r2SCAN meta-GGA run on orthorhombic iron gallium germanide FeGaGe(011) [Fddd] finished: surface energy = 0.94 J/m2
r2SCAN meta-GGA run on monoclinic intermetallic LuNiSn2 [C2/m], ISPIN = 1 finished: density = 9.06 g/cm³, cohesive energy = 4.26 eV/atom, states at Fermi level = 0.347 per eV per atom
r2SCAN meta-GGA run on Sc2IrO6 [P321] finished: calculated least direct gap = 0.94 eV, calculated band gap with spin-orbit coupling = 0.64 eV
r2SCAN meta-GGA run on monoclinic intermetallic Fe8Co2Ga(40-3) [C2/m] finished: surface energy = 2.41 J/m2
r2SCAN meta-GGA run on rhombohedral lanthanum platinum boride LaPt6B2 [R-3m] finished: bulk modulus = 192 GPa
r2SCAN meta-GGA run on MgGeAs2 [I-42d] finished: density = 4.16 g/cm³, energy above competing phases = 7 meV/atom, cohesive energy = 3.19 eV/atom
r2SCAN+U run on Ba3V4O13 [C2/c] finished: density = 4.05 g/cm³, energy above competing phases = 2 meV/atom
r2SCAN meta-GGA run on orthorhombic intermetallic VMnGa5 [Cmmm] finished: formation energy = -0.21 eV/atom